Simulation summary

crystal; case; functional; remark; Bader charge of the reacting Si atom at the transition state [e]; Bader charge of the reacting Cl atom at the transition state [e]
α-cristobalite SiO₂(101) with a single-silanol density of 4.9 × 10^14 cm⁻²; "etch step (*O)2SiF2 + HCl(g) + H2O(g) → (*O)SiClF2 + *OH + H2O(g) (HCl breaking the Si-O back bond, with H2O as the proton's relay; once the site has reacted with 1 HF), 1.63 nm² surface cell"; r2SCAN+rVV10; "the saddle covers only a later part of the step; the saddle covers only part of the step"; 3.32; -0.74